cubic GeSb₄Se₈ (space group F4̄3m) | r2SCAN+rVV10 | bulk modulus 36 GPa
inverse perovskite Sm₃SnN | r2SCAN | bulk modulus 90 GPa
orthorhombic C₃O₆N₈ (space group P2₁2₁2) | r2SCAN+rVV10 | bulk modulus 14 GPa
tetragonal NdFe₂Si₂ (neodymium iron silicide) (space group I4/mmm) | r2SCAN | bulk modulus 121 GPa
orthorhombic LaIn₄ intermetallic (space group Cmmm) | r2SCAN+rVV10 | bulk modulus 55 GPa
tetragonal ThTc₂Si₂ (thorium technetium silicide) (space group I4/mmm) | r2SCAN | bulk modulus 157 GPa
brookite (TiO₂) | r2SCAN+rVV10 | bulk modulus 221 GPa [experiment: TiO2 (phase not stated): bulk modulus 208 GPa]
monoclinic CoSbTe (space group P2/m) | r2SCAN+rVV10 | bulk modulus 101 GPa
monoclinic Cu₃In₃O₈ (copper indium oxide) (space group C2/m) | r2SCAN | bulk modulus 149 GPa
Ta2NbIr (space group Fm-3m) | r2SCAN | bulk modulus 249 GPa
hexagonal Y₅Pb₃ intermetallic (space group P6₃/mcm) | r2SCAN | bulk modulus 62 GPa
cubic Ti₆AuGa intermetallic (space group Pm3̄) | r2SCAN+rVV10 | bulk modulus 134 GPa